We ran LDA on LaNi$_{2}$Ge$_{2}$ [I4/mmm, No. 139] and found that its D(E) averaged from about 0.2 eV below to about 0.2 eV above E$_{F}$ is 0.801 states/eV per atom. We ran LDA on Hf2TiGeO8 [Cmmm] (on the lattice of Hf2SnGeO8) and found that its calculated VBM–CBM gap is 1.44 eV. We ran WC on KNaLiVSe$_{4}$ [I$\bar{4}$, No. 82] and found that its hole eff. mass (directional harmonic avg.) is 0.824 m0. We ran LDA on Hf$_{2}$VPd$_{2}$ [I4/mmm, No. 139] (remark: doubtful: it includes the strain energy of another functional's geometry) and found that its mixing energy relative to V$_{3}$Pd$_{2}$ and Hf$_{3}$Pd$_{2}$ in the I4/mmm structure is -7.510 meV/atom. We ran rMS-RPBEl on SnGe$_{4}$Si [Imm2, No. 44] and found that its ΔH$_{f}$ is 0.08 eV atom⁻¹. We ran r2SCAN on MnCoZn4 [P4/mmm] (-3% uniaxial strain along [100]) (remark: doubtful) and found that its strain energy is -27.29 meV/atom and its stress along the uniaxial loading direction (positive for tension) is 0.169 GPa. We ran r2SCAN on NiZnGe [Imma, No. 74] and found that its ΔH$_{f}$ is -0.08 eV atom⁻¹. When ScRh$_{3}$ [P6$_{3}$/mmc, No. 194] is calculated with r2SCAN, the e-ph resistivity at 300 K (I ∥ ab) is 13.63 micro-ohm cm, the ρ$_{c}$ (phonon-limited, 300 K) is 13.70 micro-ohm cm, the electron-phonon mass enhancement parameter λ is 0.326 and the electronic mean free path ℓ at 300 K is 8.730 nm. We ran mTASK on Na$_{2}$Li$_{2}$SSe [P4mm, No. 99] (remark: doubtful) and found that its hole eff. mass (directional harmonic avg.) is 0.947 m0. When Mg$_{2}$HfZn$_{6}$ [P6/mmm, No. 191] is calculated with LDA, the D(E) averaged from about 0.2 eV below to about 0.2 eV above E$_{F}$ is 0.407 states/eV per atom. We ran MACE-MPA-0 (machine-learned potential) on MoPtNi$_{2}$ [Pmm2, No. 25] and found that its bulk modulus K is 235 GPa. When MgMnNi4Au2N2 [I4/mmm] is calculated with AM05 (remark: not the ground state), the D(E) averaged from about 0.2 eV below to about 0.2 eV above E$_{F}$ is 0.578 states/eV per atom, the electron spin polarization in an energy window around E$_{F}$ is -4.52 % and the max. atomic spin moment m$_{s}$ is 3.134 μB.